Q: What does RPBE//rev-vdW-DF2 give for the reaction MoF6* + Al* → MoF5* + AlF* on Mo(110) precovered with 14.3 Al per nm² (A = 1.12 nm²) (remark: an adsorbed state may be short-lived; the path may rise further; only an estimate, as no saddle converged)?
A: The reaction barrier referenced to the separately adsorbed reactants is 0.53 eV.

Task: estimate the RPBE//rev-vdW-DF2 result for the step Ir(1,5-COD)(Cp)* + O* ⟶ Ir(cyclo[CCH2CH2CHCHCH2CH2CH])(Cp)* + OH* on the (100) surface of Ir (cod: 1,5-cyclooctadiene) (remark: a lower path, on which other bonds change too, may exist; a much lower path may exist).
Answer: reaction barrier referenced to the separately adsorbed reactants 1.99 eV

Q: What does rev-vdW-DF2 give for the reaction cyclo[CCHCHCHCHCH]* + O* → cyclo[CCCHCHCHCH]* + OH* on Rh(100) (remark: this method missed its lab check)?
A: The reaction barrier referenced to the separately adsorbed reactants is 0.92 eV.

Task: estimate the RPBE//rev-vdW-DF2 result for the reaction Ru(C6H6)(tmm)* + O* → Ru(CH2C(CH)CH2)(C6H6)* + OH* on Ru(0001) precovered with 10.1 O per nm² (1.59 nm² cell, tmm: trimethylenemethane).
Answer: reaction barrier referenced to the separately adsorbed reactants 1.34 eV